Calculated properties

When In1 La3 Te6 (space group Pnnm) is calculated with the study of doping limits (r2SCAN, against HSE06's band edges), the n-type doping limit (E_CBM − E_F) is -0.06 eV.
When Be1 Cd2 O3(100) surface (space group Cmc21) is calculated with DFT-r2SCAN, the surface formation energy is 0.91 J m⁻².
When α-V2C(121) surface is calculated with DFT-r2SCAN, the surface formation energy is 3.12 J m⁻².
We ran r2SCAN (on a learned potential's structures, which DFT didn't relax again where its forces were small, with any size correction from that potential's own relaxations) on Gd3 O6 Y1 (space group Ia-3) (ion: O, by: vacancy, directions: 3) (remark: here with no correction for the supercell's size) and found that its E_m (O vacancy, 3D) is 0.91 eV.